Computed values

| compound | case | theory | remark | distance from the Pt atom to its nearest neighbour, F (charge +4) [Å] | distance from the Pt atom to its nearest neighbour, F (charge +3) [Å] |
|---|---|---|---|---|---|
| cubic CaF₂ | point defect Ptᵢ | DD-RSH-CAM | the guest may have taken a host atom's site | 1.88 | 1.91 |